DFT results

O-vacancy defect near the interface of an amorphous Y2O3 film on amorphous SiO2, 1.3 Å into the amorphous Y2O3 from interface 1, total charge 0, reaction: among the atoms of the O vacancy + H2, a step that breaks Y-O, Y-H, Y-O and Y-H and forms Y-H, Y-O, Y-H and Y-H / HSE (remark: one path at one site in one model; an end point may not be fully relaxed; not checked against measurements) / energy of the initial state relative to the neutral site alone and H2 in the gas: -1.88 eV
single O vacancy near where noncrystalline Al2O3 meets the (001) face of SnO, 6.0 Å into the amorphous Al2O3 from interface 1, total charge 0, reaction: the O vacancy + H2 → 2 H on its cations / HSE06+D3(BJ) (remark: one path at one site in one model; not checked against measurements) / energy of the initial state relative to the neutral site alone and H2 in the gas: 0.12 eV / energy of the transition state relative to the neutral site alone and H2 in the gas: 0.61 eV / energy of the final state relative to the neutral site alone and H2 in the gas: -1.40 eV
O vacancy near an interface of the La-doped HfO2/SiO2 bilayer on Si(001), 1.0 Å into the amorphous HfO2 from interface 2, the first interface of SiO2 with HfO2, total charge 0, reaction: the O vacancy + H2 → 2 H on its cations / r²SCAN (remark: one path at one site in one model; not checked against measurements) / energy of the initial state relative to the neutral site alone and H2 in the gas: 0.16 eV / energy of the transition state relative to the neutral site alone and H2 in the gas: 0.60 eV / energy of the final state relative to the neutral site alone and H2 in the gas: -0.48 eV
an O vacancy near the interface of amorphous HfO2 on amorphous SiO2 (model 2), 2.6 Å into the amorphous HfO2 from interface 1, total charge 0, reaction: the O vacancy + H2 → 2 H on its cations / r²SCAN (remark: one path at one site in one model; not checked against measurements) / energy of the initial state relative to the neutral site alone and H2 in the gas: 0.61 eV / energy of the transition state relative to the neutral site alone and H2 in the gas: 1.23 eV
oxygen vacancy near the a-SiO2/β-Ga2O3(-201) interface, 0.4 Å into the amorphous SiO2 from interface 1, total charge 0, reaction: the O vacancy + H2 → 2 H on its cations / RPBE (remark: one path at one site in one model; not checked against measurements) / energy of the initial state relative to the neutral site alone and H2 in the gas: 0.78 eV / energy of the transition state relative to the neutral site alone and H2 in the gas: 1.23 eV / energy of the final state relative to the neutral site alone and H2 in the gas: -1.29 eV
a regular Si-O bond near the interface of amorphous Al2O3 on amorphous SiO2, 0.4 Å into the amorphous Al2O3 from interface 1, total charge 0, reaction: Si-O + H2 → Si-H + H-O / RPBE (remark: one path at one site in one model; not checked against measurements) / energy of the initial state relative to the neutral site alone and H2 in the gas: 0.39 eV / energy of the final state relative to the neutral site alone and H2 in the gas: 1.01 eV
oxygen vacancy near the interface of a HfO2/SiO2 bilayer on (001)-oriented Si0.75Ge0.25 strained to the lattice parameter of Si, 0.3 Å into the Si0.75Ge0.25 from interface 1, the upper (001) face of Si0.75Ge0.25 against SiO2, total charge 0, reaction: Si-Si + H2 → Si-H + H-Si / r²SCAN+rVV10 (remark: one path at one site in one model; not checked against measurements) / energy of the initial state relative to the neutral site alone and H2 in the gas: -0.35 eV / energy of the transition state relative to the neutral site alone and H2 in the gas: 2.02 eV / energy of the final state relative to the neutral site alone and H2 in the gas: 0.48 eV